{"compound": "V5MnSi2", "space_group": "P-4m2, no. 115", "system": "neutral vanadium-on-Mn antisite defect, calculated in a cell of 32 atoms", "method": "HSEsol", "DOS within ~0.4 eV of EF [states/eV per atom]": 0.639}
{"compound": "Hf2Ta2SSe7", "space_group": "P3m1", "system": "neutral Hf vacancy (site 1 of 2), 36-atom cell", "method": "r²SCAN", "DOS within ~0.4 eV of EF [states/eV per atom]": 0.437}
{"compound": "Mg3AgIn12", "space_group": "P4/mmm, no. 123", "system": "neutral interstitial N, calculated in a cell of 32 atoms", "method": "SCAN+rVV10", "DOS within ~0.4 eV of EF [states/eV per atom]": 0.373}
{"compound": "HfSe3", "space_group": "P21/m, no. 11", "system": "substitutional B on the Se site (site 3 of 3), 1 in every 24 substituted", "method": "rVV10", "DOS within ~0.4 eV of EF [states/eV per atom]": 0.195}
{"compound": "IrCoZn6", "space_group": "Pmm2, no. 25", "system": "neutral Zn vacancy (site 2 of 4), calculated in a cell of 32 atoms", "method": "HSE", "DOS within ~0.4 eV of EF [states/eV per atom]": 0.313}
{"compound": "Zr4CoNi", "space_group": "Cmme", "method": "r²SCAN", "DOS within ~0.4 eV of EF [states/eV per atom]": 1.103}
{"compound": "Pd12In3Sn", "space_group": "P4/mmm", "system": "neutral In vacancy (site 1 of 2), 32-atom cell", "method": "optB88-vdW", "DOS within ~0.4 eV of EF [states/eV per atom]": 0.792}
{"compound": "Ag7Sn", "space_group": "Fm-3m", "system": "neutral C interstitial, 32-atom cell", "method": "HSE", "DOS within ~0.4 eV of EF [states/eV per atom]": 0.218}
{"compound": "Pt3Ni5Ge3Si5", "space_group": "Cm, no. 8", "system": "substitutional Ag on the Ni site (next to 3 Ge, 3 Ni, 1 Pt and 3 Si), 1 in every 10 substituted", "method": "HSE12", "DOS within ~0.4 eV of EF [states/eV per atom]": 0.235}
{"compound": "Au5In3", "space_group": "Cmcm, no. 63", "method": "vdW-DF-C09", "DOS within ~0.4 eV of EF [states/eV per atom]": 0.312}
{"compound": "MgHfNi", "space_group": "P-62m, no. 189", "method": "AM05", "DOS within ~0.4 eV of EF [states/eV per atom]": 0.811}
{"compound": "TaNb5In2", "space_group": "I4/mmm, no. 139", "method": "r²SCAN", "DOS within ~0.4 eV of EF [states/eV per atom]": 0.606, "GH [GPa]": 64.39, "modulus of elasticity (Hill average) [GPa]": 169.4, "ΔE_mix vs. P4/mmm Ta3In and P4/mmm Nb3In [meV/atom]": -6.636, "Poisson's ratio (Voigt–Reuss–Hill average)": 0.315, "vL (polycrystal) [km/s]": 4.974}